First-principles data

[GGA-PBEsol] SrZn5 (P6/mmm, hexagonal), r2SCAN structure: ρ₀λ product along a (constant mean free path approximation) = 13.1 ×10⁻¹⁶ Ω m², ρλ along the c axis at constant λ = 10.5 ×10⁻¹⁶ Ω m², ρλ product (constant mean free path, from the direction-averaged conductivity) = 12.1 ×10⁻¹⁶ Ω m²
[PBEsol ΔSCF on r²SCAN+rVV10 geometries] hydroxylated (-111) face of monoclinic-phase HfO2 bearing 2.3 terminal and 2.3 bridging OH groups per square nanometer, C atom (bonded to 2 F and 2 C; one of 4 alike) of intact adsorbed octafluorocyclobutane, coverage 0.76 per nm² (remark: not checked against measurements): core-level C 1s binding-energy shift (relative to C bonded to 2 F and 2 C in gaseous C4F8) = -0.54 eV
[HSE06-D3(BJ)//r²SCAN+rVV10] amorphous Si3N4 with 4.3 NH2 and 4.3 NH per nm², reaction N-H* + CoCp(CO)2 → N-Co(CO)2* + CpH (CoCp(CO)2 = dicarbonyl(cyclopentadienyl)cobalt), 1.16 nm² cell (remark: not checked against measurements; its edge-sharing tetrahedra may be unusually reactive; one patch of a glass that a learned potential made; the slab has a lower form): reaction energy before product desorption, relative to the separated reactants = 0.27 eV, reaction energy from the separated reactants to the separated products = 0.80 eV, E_des of the gaseous product = 0.53 eV
[r²SCAN+rVV10//rev-vdW-DF2] dissociation of adsorbed cyclo[CH2CH2CHCHCH] into adsorbed CpH and H on the Co/Si-terminated CoSi(100) surface (remark: the same calculation in rev-vdW-DF2 missed its lab check; the slab's lower magnetic state isn't used): activation barrier relative to the adsorbed reactant = 0.93 eV
[PBE0-D3(BJ)] the gas-phase reaction WEt6 + H2O → WEt5(OH) + C2H6 (remark: not checked against measurements; the barrier from the reactants' complex may be much higher): single-step enthalpy barrier at 298 K from separated reactants = 51.5 kJ/mol, Eyring activation entropy of one step at 298 K and 1 bar, with separated reactants as reference = -156 J/(mol K)
[RPBE-D3(0) on r²SCAN+rVV10 geometries] one He atom + pristine monolayer graphene (free-standing) (remark: r2SCAN+rVV10 missed its lab check on the few such cases measured; partly strain, at r2SCAN+rVV10's lattice constant): transition-state energy ETS for crossing the membrane, relative to the free gas = 10.64 eV, Ea for membrane permeation (from the physisorbed state) = 10.67 eV
[B2GP-PLYP-D3(BJ)//ωB97X-D3(BJ)] gas-phase dissociative ionization e⁻ + Mg(NH2)(NEt2) → Mg(NH2)⁺ + NEt2 + 2 e⁻ (remark: not checked against measurements): thermodynamic energy threshold E_thr at 0 K = 10.17 eV
[one-shot HSE06 on r²SCAN+rVV10 orbitals and geometries] a free-standing (112) film of 10 cation layers cut from anatase (I41/amd) TiO2, bare (remark: not checked against measurements; the k-mesh can miss a band edge): mean IE of the two faces = 8.86 eV
[RPBE at r²SCAN's lattice] α-quartz silica, C_Si–Mg_Si pair, charge -2, C1 symmetry: d_min(C–O) at the defect = 1.280 Å
[harmonic transition-state theory on rev-vdW-DF2] surface reaction COH(ads) → CO(ads) + H(ads) on ScSi(010) with mixed Sc/Si termination (c < a < b) (remark: this method missed its lab check on barriers; the program warned about an electronic state): log10 of the forward rate coefficient in s⁻¹ at 200 °C = 8.8, log10 of the forward rate coefficient in s⁻¹ at 300 °C = 9.5, log10 of the forward rate coefficient in s⁻¹ at 400 °C = 10.0, log10 of the reverse rate coefficient in s⁻¹ per surface site at 300 °C, for unit coverages of the reacting species = -3.7
[RPBE//rev-vdW-DF2] CH3CH(CH3)OH adsorbed on Al-terminated Al3Ti(110) (remark: the same calculation in rev-vdW-DF2 missed its lab check): adsorption energy, with more negative values meaning stronger binding = -0.23 eV, ΔE_form with CH4, H2O and H2 gases as the energy reference = 2.36 eV
[HSE] sapphire (alumina), Rh_Al center, in its lowest form at each charge (remark: not checked against measurements): P_min (q = 0), lowest principal value of the elastic dipole tensor Pij (P > 0 for expansion) = 8.2 eV, median of the three elastic dipole tensor eigenvalues for the defect with charge 0 (positive when the crystal tends to expand) = 8.8 eV, elastic dipole tensor, max. principal value (q = 0, > 0 for expansion) = 8.8 eV